DFT results

| compound | symmetry | theory | remark | result |
|---|---|---|---|---|
| Ba2Ga3Al4Sn | P-4m2 | r2SCAN meta-GGA | - | plasma frequency 4.30 eV; rms Fermi velocity 8.70 ×10⁵ m/s; resistivity times mean free path 25.9 ×10⁻¹⁶ Ω m²; lowest plasma frequency 1.72 eV; highest plasma frequency 5.13 eV; resistivity times mean free path along best axis 18.8 ×10⁻¹⁶ Ω m² |
| RhPdZnIn | Pmmm | r2SCAN meta-GGA | - | volume 15.3 Å³/atom |
| NaLi2VSe4 | I-42m | r2SCAN+rVV10 | - | distance to the next valence band 0.22 eV |
| Sr2ZrTiO6 | I4/m | r2SCAN meta-GGA | - | quadrupole coupling size (Zr) 1.29 MHz; highest NQR line (Zr) 0.388 MHz; field gradient Vzz (Ti) 0.35 ×10²¹ V/m²; field gradient's asymmetry (Ti) 0.00; quadrupole coupling size (Ti) 2.09 MHz; highest NQR line (Ti) 0.449 MHz |
| BaCaCuSi3 | Fmmm | r2SCAN meta-GGA | - | electrons per atom (filled shells, Ba 5p) 6.0; band centre from the Fermi level (filled shells, Ba 5p) -13.24 eV; electrons per atom (filled shells, Cu 3d) 9.8; band centre from the Fermi level (filled shells, Cu 3d) -3.33 eV; electrons per atom (filled shells, Si 3p) 3.5; band centre from the Fermi level (filled shells, Si 3p) -2.69 eV |
| KAl3Si3O10(OH)2 | Cc | r2SCAN meta-GGA | - | mean Bader charge (K) 0.90 e; mean Bader charge (Al) 2.59 e; mean Bader charge (H) 0.59 e; mean Bader charge (Si) 3.34 e; mean Bader charge (O) -1.66 e |
| TlAs2O6 | P-31m | r2SCAN meta-GGA | - | electron mass (in the ab plane) 0.33 m_e; electron mass (along c) 0.26 m_e |
| PuPd | Pnma | r2SCAN meta-GGA | - | states at Fermi level with spin-orbit coupling 1.31 per eV per atom |
| BaAuInSn2 | I4mm | r2SCAN meta-GGA | - | permittivity at 633 nm (ε1) -1.8; permittivity at 633 nm (ε2) 18 |
| Sr2BiAmO6 | P21/c | r2SCAN meta-GGA | - | energy above hull 0.0 meV/atom; cohesive energy 5.06 eV/atom; density 7.68 g/cm³; formation energy with spin-orbit coupling -2.548 eV/atom |
| SiOCl2 | P-1 | r2SCAN + SOC | - | valence spin splitting 0.00 meV; valence spin splitting coefficient α 0.00 eV Å; conduction spin splitting 0.00 meV; conduction spin splitting coefficient α 0.00 eV Å |
| HfZr2Ga9 | P4/mmm | r2SCAN meta-GGA | metallic, and in good metals electrons carry most of the heat | bulk over shear modulus 2.90; longitudinal sound speed 4.36 km/s; transverse sound speed 2.12 km/s; mean sound speed 2.38 km/s; Debye temperature 276 K; minimum lattice thermal conductivity 0.72 W/(m K) |